First-principles data

r2SCAN+D3(BJ)-ATM gives Cs2Li2Cd2Te3Se (C2) a lowest zone-center optical phonon frequency (negative if imaginary) of 42.58 1/cm, a relative permittivity ε_r (electronic contribution, averaged over directions) of 5.166 and a polarization-averaged long-wavelength refractive index of 2.273. PET-OMat-S (machine-learned potential) gives ordered Cs0.5K0.5InO (Cm, #8) (under +2.4% shear between [001] and [010]) a lowest zone-center optical phonon frequency (negative if imaginary) of 48.96 1/cm.